Simulation summary

Q: What does r²SCAN+D4 give for Bi2AlTe2Br5 (P-1)?
A: The first-step mass loss due to Br release is 14.5 %.